| formula | symmetry | system | functional | mean transverse normal strain [%] |
|---|---|---|---|---|
| Ni5AuSn2 | Amm2, No. 38 | -1.5% strain applied along the [010] axis | GGA-PBEsol | 0.548 |
| ordered Sn0.5Ge0.25Si0.25 | P-4m2, No. 115 | -0.5% strain applied along the [110] axis | r²SCAN | 0.146 |
| BaTiNi2Sb2 | R3m, No. 160 | -1% strain applied along the [0001] axis | GGA-PBEsol | 0.268 |
| SrAl4 | I4/mmm, No. 139 | -3% strain applied along the [001] axis | GGA-PBE | 0.896 |